{"formula": "FeCoB₂", "sg": "Pmc2₁", "case": "-3.6% biaxial strain parallel to (001), zero out-of-plane strain", "xc": "PBEsol", "magnetic moment [μ_B/atom]": 0.26}
{"formula": "V2Ag5O6", "sg": "P-31m", "xc": "PBE+U", "magnetic moment [μ_B/atom]": 0.15}
{"formula": "LiCo₃C", "sg": "Pm3̄m", "xc": "PBEsol", "magnetic moment [μ_B/atom]": 0.41}
{"formula": "HfVN₂", "sg": "P4/mmm", "case": "in the ferromagnetic phase", "xc": "PBE", "magnetic moment [μ_B/atom]": 0.30}